Simulation summary

* La2Ni3ZnGe4 (space group P-4m2): r2SCAN meta-GGA volume-specific absorption cross-section σ_abs/V of a small sphere in H₂O (400–700 nm) 16 μm²/μm³, volume-specific absorption cross-section σ_abs/V of a small sphere in H₂O (700–1350 nm) 8.1 μm²/μm³
* TlAgPuS3 (space group Cmcm): r2SCAN meta-GGA 6s orbital population per Tl atom (occupied states) 1.9, occupied Tl 6s band center relative to the valence band maximum -4.43 eV, 6p orbital population per Tl atom (occupied states) 0.8, 4d orbital population per Ag atom (occupied states) 9.7, occupied Ag 4d band center relative to the valence band maximum -3.98 eV, 6d orbital population per Pu atom (occupied states) 2.4
* Zr3Pd2 (space group P4/mbm): r2SCAN meta-GGA nearest-neighbour Zr–Pd distance 2.77 Å
* IrPdPt (space group C2/m): r2SCAN meta-GGA electric field gradient Vzz at Pd 2.78 ×10²¹ V/m², (Vxx − Vyy)/Vzz at the Pd site 0.38, magnitude of e²qQ/h at the Pd site 44.4 MHz, frequency of the uppermost Pd NQR line 13.0 MHz